First-principles data

With r2SCAN+D3(BJ), we obtain for Li_i^0 in NbSn2S6 in R-3, no. 148 (36-atom host supercell, chemical potentials taken from the elemental phases) a formation energy of -2.64 eV.
With r2SCAN+rVV10, we obtain for B_Ga (next to 1 As and 3 P) in InGa3P3As in Amm2, no. 38 (1-in-12 replacement) a substitution energy of 1.50 eV.
Calculations on Sn2Si5Ge7 in I-4m2, no. 119 with DFT (LDA) yield a calculated gap between filled and empty levels of 0.133 eV.
Calculations on At_Cd^0 in a sheet of CdAt2 (36 atoms/cell) with HSE12 (remark: doubtful) yield a calculated widest gap near the Fermi level of 1.348 eV.
With DFT (PBEsol), we obtain for N_S in LaAuS2 in Pnnm, no. 58 (1-in-16 replacement) a calculated widest gap near the Fermi level of 1.430 eV and a calculated gap between filled and empty levels of 0.000 eV.
With DFT (PBEsol), we obtain for CuAgSn2Zn2Mn2Se8 in C2 a volume of 24.8 Å³/atom.
With HISS, we obtain for TaMn in Pm-3m a calculated band gap of 0.00 eV.
With DFT (LDA), we obtain for YbIn3 in Pm-3m, no. 221 (remark: doubtful: it includes the strain energy of another functional's geometry) a formation energy of -0.46 eV/atom.
With DFT (r2SCAN), we obtain for Ag_Ni (next to 2 Ir and 10 Ni) in IrNi7 in Fm-3m, no. 225 (1-in-28 replacement) a density of states within about 0.4 eV of the Fermi level of 1.177 states/eV per atom, a spin polarisation near the Fermi level of -58.10 %, a net spin moment of the cell of 21.72 μB and a largest spin moment on one atom of 0.885 μB.
With DFT (r2SCAN), we obtain for Ga_Sb^0 in Ba6GaSb2 in P31m, no. 157 (27 atoms/cell) a density of states within about 0.4 eV of the Fermi level of 0.733 states/eV per atom.
With HSE03, we obtain for the (110) surface of CaZrIr2 in P4/mmm, no. 123 (6.8 Å thick layer) a density of states within about 0.2 eV of the Fermi level of 0.495 states/eV per atom.
Calculations on the (111) surface of L12 ZrAl3 in Pm-3m (7.1 Å film) with TASK yield a density of states within about 0.2 eV of the Fermi level of 0.372 states/eV per atom.